| compound | symmetry | system | functional | remark | result |
|---|---|---|---|---|---|
| cubic SrTiO3 | #221 | Co interstitial defect | r2SCAN | - | distance from the Co atom to its nearest neighbour, O (charge +4) 1.76 Å; distance from the Co atom to its nearest neighbour, O (charge +3) 1.81 Å; distance from the Co atom to its nearest neighbour, O (charge +2) 1.84 Å; distance from the Co atom to its nearest neighbour, O (charge +1) 1.91 Å |
| alpha-Al2O3 | #167 | Co at the Al position | DD-RSH-CAM | - | distance from the Co atom to its nearest neighbour, O (charge -1) 1.97 Å; displacement of the Co atom from the lattice site (charge -1) 0.11 Å; distance from the Co atom to its nearest neighbour, O (charge -2) 2.05 Å; displacement of the Co atom from the lattice site (charge -2) 0.06 Å |
| bromellite (BeO) | - | Co at the Be position | HSE06 | - | distance from the Co atom to its nearest neighbour, O (charge +1) 1.80 Å; displacement of the Co atom from the lattice site (charge +1) 0.07 Å; distance from the Co atom to its nearest neighbour, O (charge 0) 1.88 Å; displacement of the Co atom from the lattice site (charge 0) 0.03 Å; distance from the Co atom to its nearest neighbour, O (charge -1) 1.91 Å; displacement of the Co atom from the lattice site (charge -1) 0.10 Å |
| tetragonal BaTiO3 | #99 | Co interstitial defect | r2SCAN | the perfect host is probably unstable at 0 K; this charge state isn't settled | distance from the Co atom to its nearest neighbour, O (charge +4) 1.77 Å; distance from the Co atom to its nearest neighbour, O (charge +3) 1.82 Å; distance from the Co atom to its nearest neighbour, O (charge +2) 1.85 Å; distance from the Co atom to its nearest neighbour, O (charge +1) 1.92 Å |
| MgAl2O4 spinel | - | Co at the Al position | r2SCAN | this charge state isn't settled | distance from the Co atom to its nearest neighbour, O (charge +1) 1.89 Å; displacement of the Co atom from the lattice site (charge +1) 0.00 Å; distance from the Co atom to its nearest neighbour, O (charge 0) 1.94 Å; displacement of the Co atom from the lattice site (charge 0) 0.00 Å; distance from the Co atom to its nearest neighbour, O (charge -1) 2.06 Å; displacement of the Co atom from the lattice site (charge -1) 0.00 Å |
| HfZrO4 | Cmmm | Co on Zr's site | HSE06 | - | distance from the Co atom to its nearest neighbour, O (charge +3) 1.77 Å; displacement of the Co atom from the lattice site (charge +3) 0.28 Å; distance from the Co atom to its nearest neighbour, O (charge 0) 1.93 Å; displacement of the Co atom from the lattice site (charge 0) 0.00 Å; distance from the Co atom to its nearest neighbour, O (charge -1) 1.98 Å; displacement of the Co atom from the lattice site (charge -1) 0.00 Å |
| anatase TiO2 | - | Co interstitial defect | HSE06 | this charge state isn't settled | distance from the Co atom to its nearest neighbour, O (charge +5) 1.76 Å; distance from the Co atom to its nearest neighbour, O (charge +4) 1.79 Å; distance from the Co atom to its nearest neighbour, O (charge +3) 1.85 Å; distance from the Co atom to its nearest neighbour, O (charge +2) 1.97 Å |
| alpha-SnO | - | Co interstitial defect | DD-RSH-CAM | - | distance from the Co atom to its nearest neighbour, O (charge +2) 1.97 Å; distance from the Co atom to its nearest neighbour, O (charge +1) 2.33 Å |
| tetragonal PbTiO3 | - | Co at the Ti position | DD-RSH-CAM | this charge state isn't settled | distance from the Co atom to its nearest neighbour, O (charge +3) 1.79 Å; displacement of the Co atom from the lattice site (charge +3) 0.16 Å; distance from the Co atom to its nearest neighbour, O (charge -1) 1.74 Å; displacement of the Co atom from the lattice site (charge -1) 0.13 Å; distance from the Co atom to its nearest neighbour, O (charge -2) 1.99 Å; displacement of the Co atom from the lattice site (charge -2) 0.11 Å |
| Si2ON2 | #36 | Co at the Si position | DD-RSH-CAM | - | distance from the Co atom to its nearest neighbour, O (charge +3) 1.72 Å; displacement of the Co atom from the lattice site (charge +3) 1.03 Å; distance from the Co atom to its nearest neighbour, O (charge +2) 1.69 Å; displacement of the Co atom from the lattice site (charge +2) 0.26 Å; distance from the Co atom to its nearest neighbour, O (charge +1) 1.72 Å; displacement of the Co atom from the lattice site (charge +1) 0.27 Å |
| rutile SnO2 | - | Co interstitial defect | r2SCAN | - | distance from the Co atom to its nearest neighbour, O (charge +3) 1.85 Å; distance from the Co atom to its nearest neighbour, O (charge +2) 1.91 Å |
| baddeleyite-type HfO2 | - | Co at the Hf position | DD-RSH-CAM | - | distance from the Co atom to its nearest neighbour, O (charge -2) 2.05 Å; displacement of the Co atom from the lattice site (charge -2) 0.08 Å |
| ZnInGaO4 | #160 | Co at the Ga position | DD-RSH-CAM | this charge state isn't settled | distance from the Co atom to its nearest neighbour, O (charge +4) 1.81 Å; displacement of the Co atom from the lattice site (charge +4) 0.26 Å; distance from the Co atom to its nearest neighbour, O (charge +1) 1.82 Å; displacement of the Co atom from the lattice site (charge +1) 0.27 Å; distance from the Co atom to its nearest neighbour, O (charge 0) 1.85 Å; displacement of the Co atom from the lattice site (charge 0) 0.05 Å |
| wurtzite ZnO | - | Co interstitial defect | r2SCAN | - | distance from the Co atom to its nearest neighbour, O (charge +3) 1.78 Å; distance from the Co atom to its nearest neighbour, O (charge +2) 2.00 Å; distance from the Co atom to its nearest neighbour, O (charge +1) 1.79 Å |